NH2/NH-terminated amorphous Si3N4 (4.3 NH2/nm², 4.3 NH/nm²), MoO2Cl2 adsorbed on a full inhibitor layer of butanoic acid (bound by nPrCOOH + NH2* → C4H7O2* + NH3; 4.3 per nm²), A = 1.16 nm², P = 10 Pa / transition-state theory on optB88-vdW//r2SCAN+rVV10 (remark: not checked against measurements; one patch of a glass that a learned potential made; the slab has a lower form; with estimated vibrations) / log10 of the fractional coverage of physisorbed or chemisorbed intact molecules in equilibrium with the gas at 400 °C, not counting reactions -6.1
clean (110) facet of W, tetrakis(dimethylamido)hafnium adsorbed on a full inhibitor layer of acetylacetone (enol) (bound by Hacac → C5H7O2* + ½ H2; 2.7 per nm²), A = 1.48 nm², P = 10 Pa / transition-state theory on r2SCAN+rVV10 (remark: not checked against measurements; with estimated vibrations) / log10 of the fractional coverage of physisorbed or chemisorbed intact molecules in equilibrium with the gas at 250 °C, not counting reactions -8.6
methylated amorphous SiO2 as a model for SiOCH, with 2.8 Si–CH3 nm⁻² and 1.4 OH nm⁻², 3-hexyne adsorbed, A = 1.45 nm², P = 10 Pa / transition-state theory on optB88-vdW//r2SCAN+rVV10 (remark: not checked against measurements; one patch of a glass that a learned potential made; the slab may have a lower form) / log10 of the fractional coverage of physisorbed or chemisorbed intact molecules in equilibrium with the gas at 250 °C, not counting reactions -4.2
OH-terminated amorphous Al2O3 (7.2 OH nm⁻²), H2O adsorbed on a full inhibitor layer of acetic acid (bound by AcOH + OH* → C2H3O2* + H2O; 5.4 per nm²), A = 1.11 nm², P = 10 Pa / transition-state theory on HSE06-D3(BJ)//r2SCAN+rVV10 (remark: r2SCAN+rVV10 missed its lab check on layers' densities and losses; one patch of a glass that a learned potential made; the slab has a lower form) / log10 of the fractional coverage of physisorbed or chemisorbed intact molecules in equilibrium with the gas at 250 °C, not counting reactions -4.8